Compound  System  Functional  Work function [eV]  experimental value
AlB2-type Si2Y(11-20)  6.1 Å film  DFT-PBE  4.01  Si2Y (phase not stated): work function 3.26 eV
Ag-Cu-Al compound Ag2CuAl2  film with its surfaces parallel to the (001) planes, about 9 Å thick ({110} on the underlying tetragonal axes), with Ni for the outermost Ag  optB88-vdW  4.73  -